Computed values

At the DFT-HSE06 level, PbAu<sub>2</sub>SiS<sub>4</sub> [I222, #23] shows a formation energy of -0.4 eV/atom.
According to DFT-HSE06, Hf2NbS5Te [P3m1] (remark: doubtful: it includes the strain energy of another functional's geometry) has a formation energy of -1.3 eV/atom.
At the MS-PBEl level, GaVO4 [I41/amd] (remark: doubtful: it includes the strain energy of another functional's geometry) shows a formation energy of -1.9 eV/atom.
According to SevenNet-0 (machine-learned potential), TbPdC<sub>2</sub> [Amm2, #38] has a formation energy of -0.3 eV/atom.
At the DFT-PBEsol level, Pt<sub>2</sub>NiAl<sub>3</sub> [R3m, #160] shows a formation energy of -0.6 eV/atom.
According to PET-MAD-S 1.6 (machine-learned potential), Sc<sub>3</sub>InGa<sub>2</sub>Al<sub>4</sub>N<sub>10</sub> [C2, #5] has a formation energy of -1.3 eV/atom.
At the rSCAN level, In3Al3P4As2 [P3m1] (remark: doubtful: it includes the strain energy of another functional's geometry) shows a formation energy of -0.5 eV/atom.
At the r2SCAN+rVV10 level, PtAu<sub>4</sub> [Immm, #71] shows a formation energy of 0.0 eV/atom.
At the PET-OMAD-S (machine-learned potential) level, ordered GaSe<sub>0.25</sub>S<sub>0.75</sub> [Cmmm, #65] shows a formation energy of -0.4 eV/atom.
At the mBEEF level, SrY<sub>3</sub>Mg<sub>4</sub> [P4/mmm, #123] shows a formation energy of -0.1 eV/atom.
At the SevenNet-0 (machine-learned potential) level, KClF6 [R-3m] shows a formation energy of -1.2 eV/atom.
According to DFT-PBEsol, Y<sub>2</sub>TaNbO<sub>8</sub> [P2, #3] has a formation energy of -3.3 eV/atom.